LuCuS₂ in P3m1, #156 was studied in r²SCAN, harmonic, where its frequency of the lowest-lying optic mode at the Brillouin-zone centre (r²SCAN, imaginary taken as negative) equals 81 cm⁻¹, its highest q = 0 phonon frequency from the analytic part of the r2SCAN dynamical matrix equals 347 cm⁻¹, its r2SCAN frequency of the softest cell-doubling mode (imaginary shown as negative) equals 36 cm⁻¹, its wavenumber of the largest imaginary mode at the r²SCAN level (written as negative, 0 if absent) equals 0 cm⁻¹, its highest frequency in the r²SCAN phonon dispersion equals 360 cm⁻¹ and its r²SCAN mean phonon frequency equals 184 cm⁻¹.
Within r²SCAN+U, CoAlO₃ in P2₁/c, #14 is found to have a formation enthalpy of -2.28 eV atom⁻¹.
SrGaSn in P6̄m2, #187 was studied in r2SCAN, where its shear modulus of elasticity equals 30 GPa and its Young modulus equals 73 GPa.
ordered LaCuSb₁.₅As₀.₅ in P4mm, #99 was studied in r²SCAN+rVV10, where its formation enthalpy equals -0.89 eV atom⁻¹.
Within r²SCAN+U fit to orders, RbNiF₄ in P4/mbm, #127 is found to have a Weiss temperature θ from a fit to spin-configuration energies of -93 K.
Li₃MnAgBi₂ in I2₁2₁2₁, #24 was studied in r²SCAN+rVV10, where its formation enthalpy equals -0.32 eV atom⁻¹.
CsAlO2 in Fd-3m (no spin) was studied in PBE, where its calculated E_g equals 4.29 eV.
Cu₃MnO₄ in P4₂/mmc, #131 was studied in r²SCAN+U, where its largest atomic magnetic moment equals 3.88 Bohr magnetons, its magnetisation μ_0M equals 0.00 T and its ferromagnetic stabilization energy relative to the lowest competing magnetic order equals -1 meV per magnetic atom.
Within r2SCAN, Li8LaC in C2/m (no spin) is found to have a crystallographic density D_x of 1.61 g/cm3, a crystal binding energy relative to isolated atoms of 2.44 eV atom⁻¹ and a N(E_F) of 0.478 per eV per atom.
Cs₂AlH₃ in P6₃mc, #186 was studied in DD-r²SCANH with spin-orbit coupling, where its calculated E_g equals 2.93 eV.
Within r2SCAN, CuAuS in Fddd, #70 is found to have a cell volume per atom of 17.6 Å3/atom.
Within r²SCAN+rVV10, RbYTeS in P-3m1 is found to have a crystallographic density D_x of 4.40 g/cm3, a formation energy with respect to competing phases of 44 meV per atom and a crystal binding energy relative to isolated atoms of 4.57 eV atom⁻¹.
Within r²SCAN+rVV10, cesium silver bismuth iodide in P3̄m1, #164 is found to have a cell volume per atom of 42.6 Å3/atom.
Within r2SCAN, spinel Mn₂FeO₄ in I4₁/amd, #141 is found to have a magnetization M of 0.57 μB/atom. Experimentally, Mn2FeO4 (spinel) has a saturation moment per atom of 0.221 μB.
Pt₃Al₃Si₄ in Im3̄m, #229 was studied in PBE, where its formation enthalpy equals -0.57 eV atom⁻¹.
K2NiSb2 in Cmcm was studied in PBE, where its magnetization M equals 0.00 μB/atom.